DFT (PBE) gives Bi$_{2}$Te$_{3}$ [R-3m, #166] a magnetic moment per atom of 0.00 μ_B/atom.
DFT (PBE) predicts that YAu$_{2}$Sn [Fm-3m, #225] has a magnetic moment per atom of 0.00 μ_B/atom.
DFT (r2SCAN) gives PtInGa [P4/nmm, #129] a magnetic moment per atom of 0.00 μ_B/atom.
r2SCAN+rVV10 gives HfSb [P6$_{3}$/mmc, #194] a magnetic moment per atom of 0.00 μ_B/atom.
r2SCAN+rVV10 gives ordered Cd$_{0.5}$Zn$_{0.5}$Te [I-42d, #122] a magnetic moment per atom of 0.00 μ_B/atom.
DFT (r2SCAN) predicts that Ta2ReTc [Fm-3m] has a magnetic moment per atom of 0.00 μ_B/atom.
DFT (r2SCAN) predicts that MgHfZr [P4/nmm, #129] has a magnetic moment per atom of 0.00 μ_B/atom.
r2SCAN+rVV10 predicts that Tl$_{2}$InGaTe$_{4}$ [I-42m, #121] has a magnetic moment per atom of 0.00 μ_B/atom.
r2SCAN+rVV10 predicts that Zr$_{4}$NCl$_{6}$ [P-3m1, #164] has a magnetic moment per atom of 0.00 μ_B/atom.
DFT (r2SCAN) predicts that KNi$_{2}$S$_{3}$ [R-3m, #166] has a magnetic moment per atom of 0.00 μ_B/atom.
DFT (r2SCAN) predicts that TlSmO$_{2}$ [R-3m, #166] (remark: 4f moments left out) has a magnetic moment per atom of 0.00 μ_B/atom.
rev-vdW-DF2 predicts that TiAs [P6$_{3}$/mmc, #194] has a magnetic moment per atom of 0.00 μ_B/atom.
DFT (PBEsol) gives ThGe$_{2}$O$_{6}$ [R32, #155] a magnetic moment per atom of 0.00 μ_B/atom.
DFT (r2SCAN) gives TaNb$_{2}$O$_{3}$ [P-62m, #189] a magnetic moment per atom of 0.00 μ_B/atom.
DFT (PBEsol) gives ZrNiP [Pnma, #62] a magnetic moment per atom of 0.00 μ_B/atom.
DFT (r2SCAN) predicts that AgSb$_{2}$S$_{3}$Br [P2$_{1}$/m, #11] has a magnetic moment per atom of 0.00 μ_B/atom.